Simulation summary

compound	system	functional	remark	enthalpy at 298 K relative to the separated reactants [kJ/mol]
the reactant complex of the gas-phase abstraction Ru(MeCp)2 + Cl → Ru(cyclo[C(CH2)CHCHCHCH])(MeCp) + HCl	doublet	r2SCAN-D4//ωB97X-D3(BJ)	not checked against measurements	-128.4
pre-reaction complex of the gas-phase protolysis WOCl$_4$ + CH$_3$SH → WO(CH$_3$S)Cl$_3$ + HCl	spin singlet	ωB97M-V//ωB97X-D3(BJ)	not checked against measurements	-57.4
post-reactive complex in the gas-phase reaction of NbHF$_4$ with H$_2$ to give NbH$_2$F$_3$ and HF	spin singlet	PW6B95-D3(BJ)//ωB97X-D3(BJ)	not checked against measurements	132.2
complex of WOF$_3$ with SiCl$_3$F produced in the gas-phase abstraction reaction between WOF$_4$ and SiCl$_3$	doublet state	r2SCAN-D4//ωB97X-D3(BJ)	not checked against measurements; strong spin-orbit coupling is left out	-95.7
reactant complex of the gas-phase oxidative addition NbCp(CO)3 + SiH2Cl2 → Nb(SiH2Cl)CpCl(CO)3	spin singlet	PW6B95-D3(BJ)//ωB97X-D3(BJ)	not checked against measurements	-104.9
the product complex of the gas-phase ligand exchange WH(O)2Cl + SiH4 → WH2(O)2 + SiH3Cl	singlet	ωB97M-V//ωB97X-D3(BJ)	not checked against measurements	29.1
the reactant complex of the gas-phase protolysis RuCl2(CO)3 + HI → RuClI(CO)3 + HCl	singlet	r2SCAN-D4//ωB97X-D3(BJ)	not checked against measurements	-53.4
gas-phase reactant complex of MoO$_2$Cl$_2$ + CH$_3$C(O)OH -> MoO$_2$(CH$_3$C(O)O)Cl + HCl (protolysis)	spin singlet	r2SCAN-D4//ωB97X-D3(BJ)	not checked against measurements	-42.4